Calculated properties

According to r2SCAN, the (013) surface of CoNi2 (space group Immm) has a specific surface energy of 2.27 J m⁻².

At the r2SCAN level, a (210)-oriented surface of CdGaSbS (space group Pca2$_{1}$, orthorhombic) shows a specific surface energy of 0.42 J m⁻².